First-principles data

Q: What does r2SCAN with semicore states give for an O atom (bonded to 1 In and 2 Ga at 1.87 to 2.15 Å) in amorphous InGaZnO4 generated with a cooling rate of 3 K/ps (defect-free, quenched sample 3) (remark: such values missed their lab check; a learned potential made the glass)?
A: The C_Q(¹⁷O) is 5.04 MHz.